At the r2SCAN+rVV10 level, a P2₁/c La₂Si₂O₇(011)/P2/c GdTaO₄(001) stack shows a work of separation of 1.08 J/m², a shortest distance across of 2.20 Å and an interface dipole of -1.98 eV.

According to r2SCAN with HSE06 band edges, InP(110) covered by IrSi (remark: this method failed a lab check: a barrier's change between two contacts on one III–V crystal; this method failed a lab check: a barrier's change between two nitrides or other such compounds on Si or Ge) has an electron barrier of 0.32 eV and a hole barrier of 1.01 eV.

At the r2SCAN+rVV10 level, an I4₁md TaAs(101)/P2₁/m V₂O₅(001) stack (remark: this method failed a lab check: work of separation) shows a work of separation of 2.53 J/m².

According to r2SCAN+rVV10 with HSE06 band edges, phosphorene monolayer in contact with Cu(111) (remark: this method failed a lab check: a barrier's change between two contacts, against spectra) has an electron barrier of 0.443 eV and a hole barrier of 1.074 eV.

At the DFT-r2SCAN level, Re on SiGe(110) shows an interface energy of 1.07 J/m².

According to r2SCAN with HSE06 band edges, W₃Al deposited on a-HfO₂ (remark: a learned potential made the glass; doubtful) has a hole barrier of 4.213 eV.

At the r2SCAN+rVV10 with HSE06 band edges level, an Ia3̄ Gd₂O₃(110)/F4̄3m AlP(110) stack (remark: 4f levels left out) shows a valence offset (film less substrate) of -2.59 eV and a conduction offset (film less substrate) of 0.53 eV.

At the r2SCAN+rVV10 with HSE06 band edges level, the Cmcm Nb₂B₃(010)/Fm3̄m CrN(100) contact (remark: this method failed a lab check: a barrier's change between two metals on one substrate) shows an electron barrier of 0.27 eV and a hole barrier of 1.35 eV.